Computed values

Crystal, Case, Method, Remark, Result
the reaction CHCCCHCO* → CHCCCH* + CO* on Rh(100), -, harmonic transition-state theory on optB88-vdW//rev-vdW-DF2, the same calculation in rev-vdW-DF2 missed its lab check on barriers, "log10 k_fwd (s⁻¹) at 200 °C 8.0; log10 k_fwd (s⁻¹) at 300 °C 9.1; log10 k_fwd (s⁻¹) at 400 °C 9.8; log10 of the site-normalized backward rate constant in s⁻¹ at unit coverages, 300 °C 0.0"
Ir(cyclo[CCHCHCHCH])(cod)* → Ir(cod)* + cyclo[CCHCHCHCH]* on Ir(100), "cod: 1,5-cyclooctadiene", harmonic transition-state theory on r2SCAN+rVV10//rev-vdW-DF2, "the same calculation in rev-vdW-DF2 missed its lab check on barriers; an adsorbate's ring lies on the surface, and has nearly left its metal; only an estimate, as no saddle converged", log10 k_fwd (s⁻¹) at 200 °C 8.7; log10 k_fwd (s⁻¹) at 300 °C 9.4; log10 k_fwd (s⁻¹) at 400 °C 9.9
the reaction H2O2* + Cl* → OOH* + HCl* on Mo(110) precovered with 8.9 Cl per nm², 1.12 nm² cell, harmonic transition-state theory on r2SCAN+rVV10//rev-vdW-DF2, "the same calculation in rev-vdW-DF2 missed its lab check on clean surfaces' barriers; an adsorbed state may be short-lived; only a state on top of the layer, and a chemisorbed one may have been missed; the saddle has no imaginary mode on a rigid slab; the layer rearranges into a higher form than its reference, and a lower one may exist; may be too fast, as any rise to the separated fragments isn't counted; a reactant or product has no intact minimum", "log10(kf/s⁻¹) at 200 °C, per site at unit coverages 4.3; log10(kf/s⁻¹) at 300 °C, per site at unit coverages 5.4; log10(kf/s⁻¹) at 400 °C, per site at unit coverages 6.1"